With vdW-DF-cx, we obtain for B substituting for Ge in ZnGeO3 (Pnma) (12.5% B) a M_tot per cell of 0.998 μB and a maximum local spin moment of 0.422 μB. With r2SCAN+rVV10, we obtain for tantalum-site lead (PbTa) in Ba₂LaTaO₆ (R3̄) (substituted fraction x = 1/4) a M_tot per cell of 1 μB and a maximum local spin moment of 0.146 μB. With LDA, we obtain for tellurium-site arsenic (AsTe) in Cs₂Mn₃Te₄ (Ibam) (substituted fraction x = 1/16) (remark: not the ground state; doubtful: the moment doesn't fit the electron count, so bands are partly filled on this k-mesh) a M_tot per cell of 58.64 μB and a maximum local spin moment of 4.620 μB. With r2SCAN+rVV10, we obtain for a neutral N vacancy (site 2 of 3) in CsNiC3N3S3 (P21/c) (44-atom cell) a M_tot per cell of 7 μB and a maximum local spin moment of 1.594 μB. With r2SCAN+rVV10, we obtain for copper-site chromium (CrCu) in Cu₂CdGeTe₄ (I4̄2m) (substituted fraction x = 1/8) (remark: doubtful: the moment doesn't fit the electron count, so bands are partly filled on this k-mesh) a M_tot per cell of 4.852 μB and a maximum local spin moment of 3.979 μB. Calculations on In₇FeSe₈ (Pm) (middle dopant pair) with rVV10 (remark: doubtful: the moment doesn't fit the electron count, so bands are partly filled on this k-mesh) yield a M_tot per cell of 6.666 μB and a maximum local spin moment of 2.934 μB. Calculations on a neutral aluminum monovacancy (VAl) in Fe₂GaAl (Fm3̄m) (32-atom supercell) with PBEsol (remark: doubtful) yield a M_tot per cell of 12.35 μB. With r2SCAN+rVV10, we obtain for a neutral chlorine monovacancy (VCl) (4-fold site) in Tl₃CoCl₅ (I4/mcm) (36-atom supercell) a M_tot per cell of 11 μB and a maximum local spin moment of 2.400 μB. With HSE06+D3(BJ), we obtain for a neutral iodine monovacancy (VI) (site 2 of 2) in ThOI₂ (R3m) (28-atom supercell) (remark: doubtful) a M_tot per cell of 1 μB. With r2SCAN, we obtain for sulfur-site chlorine (ClS) (site 1 of 3) in wurtzite-stannite copper zinc germanium sulfide (Pmn2₁) (substituted fraction x = 1/16) a M_tot per cell of 1 μB and a maximum local spin moment of 0.195 μB. With r2SCAN+D3(BJ), we obtain for sulfur-site phosphorus (PS) (1-fold site) in Bi₂OS₂ (P4/nmm) (with 5% phosphorus) a M_tot per cell of 1 μB and a maximum local spin moment of 0.491 μB. With vdW-DF-C09, we obtain for a neutral oxygen monovacancy (VO) (3-fold site) in beta-lithium iron phosphate (28-atom supercell) a M_tot per cell of 16 μB and a maximum local spin moment of 3.656 μB. With PBEsol, we obtain for a neutral iron monovacancy (VFe) in cadmium ferrite (I4₁/amd) (28-atom supercell) (remark: doubtful: the moment doesn't fit the electron count, so bands are partly filled on this k-mesh) a M_tot per cell of 2.295 μB and a maximum local spin moment of 3.593 μB. Calculations on a neutral Na interstitial in NaSrLaBr6 (P3) (27-atom cell) with PBEsol+D3 yield a M_tot per cell of 1 μB and a maximum local spin moment of 0.335 μB. Calculations on Be substituting for Ag in AgC4N3 (Ima2) (1 in 4) with r2SCAN+D3(BJ)-ATM yield a M_tot per cell of 1 μB and a maximum local spin moment of 0.090 μB. Calculations on aluminum-site tin (SnAl) in Rh2O3(II)-type alumina (substituted fraction x = 1/16) with PBEsol (remark: doubtful: the cell isn't fully relaxed) yield a M_tot per cell of 0.926 μB and a maximum local spin moment of 0.198 μB. With LDA, we obtain for yttrium-site hafnium (HfY) in β-yttrium disilicate (substituted fraction x = 1/6) a M_tot per cell of 0.926 μB. With r2SCAN, we obtain for a neutral N vacancy (site 1 of 8) in ScAlN2 (Pm) (32-atom cell) (remark: doubtful) a M_tot per cell of 0.125 μB and a maximum local spin moment of 0.017 μB. Calculations on calcium-site copper (Cu_Ca) in Ca₆VO₈ (Fm3̄m) (substituted fraction x = 1/12) with PBEsol yield a M_tot per cell of 1 μB and a maximum local spin moment of 0.443 μB. With r2SCAN+rVV10, we obtain for Bi substituting for Si (site 2 of 2) in coesite (SiO2) (C2/c) (1 in 8) a M_tot per cell of 1 μB and a maximum local spin moment of 0.236 μB. Calculations on sulfur-site copper (CuS) in sulfur trioxide (P2₁/c) (substituted fraction x = 1/8) with TASK yield a M_tot per cell of 3 μB and a maximum local spin moment of 1.184 μB. Calculations on phosphorus-site oxygen (OP) (next to 3 Ca and 4 Zn) in Ca₂Zn₂P₃ (P1̄) (substituted fraction x = 1/12) with PBEsol (remark: doubtful) yield a M_tot per cell of 0.336 μB and a maximum local spin moment of 0.025 μB. Calculations on nitrogen-site carbon (CN) (site 4 of 6) in AlB₂N₃ (Pm) (substituted fraction x = 1/36) with r2SCAN+D3(BJ)-ATM (remark: doubtful: the cell isn't fully relaxed) yield a M_tot per cell of 1 μB and a maximum local spin moment of 0.381 μB. Calculations on a neutral As vacancy in InGa3P3As (Amm2) (32-atom cell) with TASK yield a M_tot per cell of 1 μB and a maximum local spin moment of 0.172 μB. Calculations on antimony-site rhenium (ReSb) (next to 6 Se) in Sb₂Se₂Te (R3m) (with 7.14% rhenium) with DD-RSH-CAM yield a M_tot per cell of 2 μB and a maximum local spin moment of 1.968 μB. Calculations on arsenic-site indium (InAs) in cadmium diarsenide (I4₁22) (substituted fraction x = 1/16) with r2SCAN (remark: doubtful) yield a M_tot per cell of 0.000 μB and a maximum local spin moment of 0.000 μB. Calculations on Zr₉Si₁₅Ge₂C₂₂ (P3) (short dopant–dopant distance) with PBEsol (remark: doubtful) yield a M_tot per cell of 0.478 μB and a maximum local spin moment of 0.040 μB. Calculations on selenium-site antimony (SbSe) in Mg₃HgSe₄ (P4̄3m) (substituted fraction x = 1/16) with PBEsol yield a M_tot per cell of 1 μB and a maximum local spin moment of 0.260 μB. Calculations on zinc-site silver (AgZn) in Lu₂ZnO₄ (C2/m) (substituted fraction x = 1/4) with r2SCAN yield a M_tot per cell of 1 μB and a maximum local spin moment of 0.299 μB. With r2SCAN, we obtain for neutral interstitial fluorine (Fᵢ) in BaOsCoO₆ (P312) (27-atom supercell) a M_tot per cell of 2 μB and a maximum local spin moment of 0.493 μB. With r2SCAN, we obtain for gold-site platinum (PtAu) (site 1 of 3) in ScAu₃O₆ (P1̄) (substituted fraction x = 1/9) a M_tot per cell of 1 μB and a maximum local spin moment of 0.407 μB. With r2SCAN, we obtain for a neutral cesium monovacancy (VCs) (site 1 of 2) in Cs₃RhF₆ (R3̄) (30-atom supercell) a M_tot per cell of 1 μB and a maximum local spin moment of 0.260 μB.